DFT results

r2SCAN+rVV10 on rescaled r2SCAN geometries gives Ar trapped at a vacancy in Al in Fm-3m (Ar next to 12 Al) (remark: not checked against measurements; the small cell strains the interstitial, raising its energy) an interstitial Ar–vacancy binding energy without zero-point correction (positive = attractive) of 3.85 eV and a vacancy trap binding energy for the argon interstitial (attraction positive, r2SCAN ZPVE included) of 3.85 eV. PBEsol on rescaled r2SCAN geometries predicts that Ar bound to a monovacancy in Pd in Fm-3m, no. 225 (Ar adjacent to 12 Pd) (remark: not checked against measurements; run without spin, though r2SCAN would give the crystal moments; the small cell strains the interstitial, raising its energy) has an interstitial Ar–vacancy binding energy without zero-point correction (positive = attractive) of 5.67 eV and a vacancy trap binding energy for the argon interstitial (attraction positive, r2SCAN ZPVE included) of 5.68 eV. r2SCAN meta-GGA predicts that the bound Ar–vacancy pair, with the vacancy on the Al site, in Al3 Ru2 in I4/mmm, no. 139 (lowest-energy Al site, Ar coordinated by 5 Ru and 9 Al) (remark: not checked against measurements; the small cell strains the interstitial, raising its energy) has an interstitial Ar–vacancy binding energy without zero-point correction (positive = attractive) of 5.42 eV and an interstitial Ar–vacancy binding energy including zero-point energy (positive = attractive) of 5.43 eV. r2SCAN meta-GGA gives the bound Ar–vacancy pair, with the vacancy on the Os site, in Al1 Os1 in Pm-3m, no. 221 (Ar coordinated by 8 Al and 6 Os) (remark: not checked against measurements; the small cell strains the interstitial, raising its energy) an interstitial Ar–vacancy binding energy without zero-point correction (positive = attractive) of 6.56 eV and an interstitial Ar–vacancy binding energy including zero-point energy (positive = attractive) of 6.58 eV.